First-principles data

compound & system & functional & remark & E$_{act}$ vs. separately adsorbed reactants [eV] \\
\hline
reaction Ru(Me-amd)2* + H* → Ru(Me-amd)* + HMe-amd* on Ru(10-15) & HMe-amd: N,N'-dimethylacetamidine, Me-amd: N,N'-dimethylacetamidinate & rev-vdW-DF2 & this method missed its lab check; the barrier may be far too high, as the path may not begin at the reactant's lowest pose & 1.49 \\
reaction Ti(N(CH3)2)2* + H* → Ti(N(CH3)2)* + HN(CH3)2* on Si/Ti-terminated C54-TiSi2(131) (axes a < b < c) & - & RPBE//rev-vdW-DF2 & the saddle has no imaginary mode on a rigid slab; the surface itself rearranges; the saddle is only one stage's, and another may be higher; DFT didn't follow the whole path & 1.36 \\
reaction Co(tmeda)Cl2* + SiH3* → Co(tmeda)Cl* + SiH3Cl* on Si-terminated CoSi2(111) & tmeda: tetramethylethylenediamine & optB88-vdW//rev-vdW-DF2 & the same calculation in rev-vdW-DF2 missed its lab check; only an estimate, as no saddle converged & 0.03 \\
NH$_2$_ads + O_ads → NH_ads + OH_ads over PtSi(011) with Si termination (cell axes b < a < c) & - & r2SCAN+rVV10//rev-vdW-DF2 & the same calculation in rev-vdW-DF2 missed its lab check; the surface itself rearranges & 0.51 \\
the reaction Ru(acac)2* + H* → Ru(acac)* + Hacac* on Ru/Si-terminated CsCl-type RuSi(110) & Hacac: acetylacetone (enol), acac: acetylacetonate & optB88-vdW//rev-vdW-DF2 & the same calculation in rev-vdW-DF2 missed its lab check; the surface itself rearranges; the barrier may be too low, as DFT didn't follow the whole path; DFT didn't follow the whole path & 1.20 \\
the reaction Al(CH3)* + H* → Al* + CH4* on Mo(111) & - & rev-vdW-DF2 & this method missed its lab check & 0.81 \\
the reaction AlCl* + H* → Al* + HCl* on W(110) & - & r2SCAN+rVV10//rev-vdW-DF2 & the same calculation in rev-vdW-DF2 missed its lab check & 2.54 \\
surface reaction CH$_2$C(ads) + O(ads) → CHC(ads) + OH(ads) on Cu(111) & - & rev-vdW-DF2 & this method missed its lab check & 0.75 \\
reaction TiCpCl3* + Al(CH3)3* → Al(CH3)3Cl* + TiCpCl2* on Al-terminated γ-TiAl(110) & - & optB88-vdW//rev-vdW-DF2 & the same calculation in rev-vdW-DF2 missed its lab check; only an estimate, as no saddle converged & 0.30 \\
the reaction CCHCHCHC* + O* → CCHCCHC* + OH* on Ni(111) & - & RPBE//rev-vdW-DF2 & a much lower path may exist & 2.38 \\
reaction Si3H8* + Cl* → SiH3SiH2SiH2* + HCl* on Si-terminated ZrSi2(021) (axes c < a < b) & - & r2SCAN+rVV10//rev-vdW-DF2 & the same calculation in rev-vdW-DF2 missed its lab check; a pose with a barely broken bond is lower; a lower minimum lies just before the saddle; probably too high; only an estimate, as no saddle converged; further bonds break past the saddle & 0.78 \\
the reaction Ir(EtCp)(chd)* + O* → Ir(chd)* + cyclo[C(CH2CH3)(O)CHCHCHCH]* on Ir(111) & chd: 1,3-cyclohexadiene & optB88-vdW//rev-vdW-DF2 & the same calculation in rev-vdW-DF2 missed its lab check; the path may rise further; only an estimate, as no saddle converged & 1.06 \\
step TiI$_2$* + H* → TiI* + HI* on Al$_3$Ti(110) with Al termination & - & r2SCAN+rVV10//rev-vdW-DF2 & the same calculation in rev-vdW-DF2 missed its lab check; only an estimate, as no saddle converged & 2.08 \\
elementary step NH$_3$* + I* → NH$_2$* + HI* on Al/Co-terminated CoAl(110) & - & RPBE//rev-vdW-DF2 & - & 2.08 \\
reaction MoF$_5$* + H* → MoF$_4$* + HF* on Si-terminated tetragonal MoSi$_2$(112) & - & optB88-vdW//rev-vdW-DF2 & the same calculation in rev-vdW-DF2 missed its lab check; only an estimate, as no saddle converged; further bonds break past the saddle & 1.71 \\
RhCl(PF3)2_ads + AlH2_ads → Rh(PF3)2_ads + AlH2Cl_ads over Rh(111) & - & rev-vdW-DF2 & this method missed its lab check; a bond is so stretched that an adsorbate may be little more than its pieces & 0.19 \\
reaction Sc(Me-amd)Cp2* + H* → Sc(Me-amd)(Cp)* + CpH* on Al/Sc-terminated Al3Sc(111) & Me-amd: N,N'-dimethylacetamidinate & r2SCAN+rVV10//rev-vdW-DF2 & the same calculation in rev-vdW-DF2 missed its lab check; the path may rise further; only an estimate, as no saddle converged & 1.53 \\
the reaction Ti(NH)I3* + H* → Ti(NH)I2* + HI* on N/Ti-terminated TiN(100) & - & rev-vdW-DF2 & this method missed its lab check; only an estimate, as no saddle converged; the top lies below the separated reactants or products & 1.55 \\
the reaction AlH(CH3)2* + RhCl3* → AlH(CH3)2Cl* + RhCl2* on Al/Rh-terminated RhAl(110) & - & rev-vdW-DF2 & this method missed its lab check; a bond is so stretched that an adsorbate may be little more than its pieces; the saddle is only one stage's, and another may be higher; DFT didn't follow the whole path & 0.14 \\
reaction of adsorbed SiF with adsorbed H to give adsorbed HF and adsorbed Si on the Si-terminated (110) surface of Mo$_3$Si & - & optB88-vdW//rev-vdW-DF2 & the same calculation in rev-vdW-DF2 missed its lab check & 1.78 \\
reaction 2 NH2* → NH3* + NH* on Hf/N-terminated HfN(100) & - & RPBE//rev-vdW-DF2 & the program warned about an electronic state; the top lies below the separated reactants or products & 0.53 \\
step in which adsorbed Al(CH3)3F and adsorbed RuF4 react to give adsorbed Al(CH3)2F and adsorbed Ru(CH3)F4 on Al-terminated RuAl(100) & - & optB88-vdW//rev-vdW-DF2 & the same calculation in rev-vdW-DF2 missed its lab check; the barrier may be too low, as DFT didn't follow the whole path; only an estimate, as no saddle converged & 0.99 \\
the reaction Si3H8* + Cl* → SiH3SiH2SiH2* + HCl* on Si-terminated TaSi2(10-12) & - & r2SCAN+rVV10//rev-vdW-DF2 & the same calculation in rev-vdW-DF2 missed its lab check; only an estimate, as no saddle converged; the top lies below the separated reactants or products & 0.44 \\
the reaction H2O* + O* → 2 OH* on Ni-terminated δ-Ni2Si(100) (axes b < a < c) & - & RPBE//rev-vdW-DF2 & - & 0.56 \\